| compound | symmetry | case | method | result |
|---|---|---|---|---|
| Zr$_3$Se$_2$Te$_4$ | #164 | Cl$_\text{Se}$, site fraction 1/8 | HSE06+D3(BJ) | average DOS within approximately ±0.4 eV of the Fermi level 0.268 states/eV per atom |
| Ba8ZnGa2 | C2/m | (010) surface, 8.6 Å film | PET-OMat-S (machine-learned potential) | γ$_{surf}$ 0.25 J/m2 |